Computed values

compound	case	method	remark	result
gas-phase dissociative ionization e⁻ + GaH3(NHMe2) → GaH2(NHMe2)⁺ + H + 2 e⁻	-	r²SCAN-D4//ωB97X-D3(BJ)	not checked against measurements	thermodynamic energy threshold E_thr at 0 K 8.94 eV
the second transition state in the aqueous cleavage of the Si-O bond of Si(OH)F2-OSiH3 (a cluster model of SiO2) by H3PO4 with H3O⁺	3 further explicit waters, etchant at 1 mol/L, its parts already together, associative path; at this point: H transfer	ωB97M-V/SMD//B3LYP-D4	-	Wiberg bond index of the Si–O bond to the leaving group 0.45; IAO net charge q(Si) of the central atom 1.99 e; IAO charge on the leaving O -0.90 e